DFT results

We ran r²SCAN on Zr4GaSi (space group I422) and found that its electronic density of states near the Fermi level (within about 0.4 eV) is 0.777 states/eV per atom.

We ran PBEsol+DMFT on hexagonal Cr1 Ru3 (space group P6_3/mmc, no. 194) and found that its maximum long-time d-shell magnetic moment in the paramagnetic phase is 0.361 μB, its maximum instantaneous local moment of a d shell is 2.087 μB and its quasiparticle mass renormalization is 1.247.

We ran PET-OMAD-S (machine-learned potential) on a neutral germanium-on-platinum antisite (Ge_Pt) (site 2 of 2) in monoclinic Ba2 Ge1 Pt6 Sn1 (space group C2/m, no. 12) (30-atom host supercell, chemical potentials taken from the elemental phases) and found that its ΔEf is 0.44 eV.

We ran PBEsol on cobalt-site iron (Fe_Co) (site 2 of 3) in hexagonal Co7 V1 (space group P-6m2, no. 187) (1 in every 21 substituted) (remark: doubtful) and found that its substitution energy E_sub is 0.13 eV.